Crystal & Symmetry & System & Functional & Remark & Work function [eV] \\
\hline
ZnSr$_2$Ba & P4/mmm, no. 123 & (110) face, 5.6 Å thick & DFT (r2SCAN) & - & 2.46 \\
Cu$_2$YLaSi$_2$ & - & (11$\bar{2}$0)-oriented slab, ~8 Å thick, indexed on the ordered crystal's axes, outermost Cu replaced by Ni & hybrid DFT (HSE06) & - & 3.52 \\
YAg2Al & Fm-3m & (110) surface, 9.5 Å film & r2SCAN+rVV10 & - & 3.68 \\
Al$_3$La$_3$Si & Imm2, no. 44 & (010) face, 6.6 Å thick & DFT (r2SCAN) & - & 3.34 \\
Ni$_2$Co$_5$Rh & Pmmn, no. 59 & (100) face, 6.0 Å thick & hybrid DFT (HSE06) & - & 4.59 \\
AgPd$_2$Sb & Fm$\bar{3}$m, no. 225 & (110) face, 4.6 Å thick & hybrid DFT (HSE06) & - & 4.38 \\
ordered Hf$_{0.2}$Zr$_{0.4}$Ti$_{0.4}$N & Immm, no. 71 & (010) face, 8.9 Å thick & SCAN+rVV10 & - & 2.36 \\
SnAu$_2$Sb & R$\bar{3}$m, no. 166 & (11$\bar{2}$0) face, 4.1 Å thick & DFT (LDA) & - & 4.33 \\
BaZnGa & P63/mmc & (11-20) surface, 10.9 Å film & rev-vdW-DF2 & - & 3.05 \\
MnCrV$_2$ & Fm$\bar{3}$m, no. 225 & (110) face, 8.1 Å thick & HISS & - & 5.01 \\
NiCoTe$_4$ & C2/m, no. 12 & (010) face, 3.8 Å thick & AM05 & - & 4.30 \\
ordered HfAs$_{0.5}$P$_{0.5}$ & P6$_3$/mmc, no. 194 & (11$\bar{2}$0) face, 5.5 Å thick & DFT (PBEsol) & - & 4.12 \\
NiTa2Se6 & - & P substituting for Se (site 2 of 3) in a sheet, 1 in 18 & HISS & doubtful & 5.88 \\
Fe$_2$BaSe$_4$ & I4/m, no. 87 & (101) face, 8.6 Å thick & DFT (PBEsol) & not the ground state; doubtful & 4.73 \\
Ta5Mo3 & P4/mmm & (110) surface, 11.4 Å film & r2SCAN+SOC & - & 4.71 \\
InPd$_2$Y$_2$ & - & (100)-oriented slab, thickness ~8 Å, Pt replacing the outermost Pd atoms & DFT (r2SCAN) & - & 3.20 \\
Ni$_5$Pd & P$\bar{3}$m1, no. 164 & (10$\bar{1}$0) face, 6.6 Å thick & DFT (PBEsol) & - & 4.95 \\
Co2Pt & Pnma & (100) surface, 10.3 Å film & DFT (PBEsol) & - & 4.78 \\
Ni$_2$KSb$_2$P$_2$ & Immm, no. 71 & (100) face, 6.3 Å thick & DFT (r2SCAN) & - & 3.88 \\
CrNb$_4$Si$_3$ & I4/mcm, no. 140 & (101) face, 6.6 Å thick & DFT (r2SCAN) & doubtful & 3.97 \\
GaO & P41212 & (001) surface, 11.2 Å film & DFT (r2SCAN) & - & 5.39 \\
FeCoNi2 & P-3m1 & (11-20) surface, 7.4 Å film & EV93 & - & 3.70 \\
RhPt2Cu8 & C2/m & (100) surface, 12.7 Å film & DFT (PBEsol) & - & 5.19 \\
CaRuIrSi2 & I-4m2 & (100) surface, 8.2 Å film & r2SCAN+SOC & - & 4.30 \\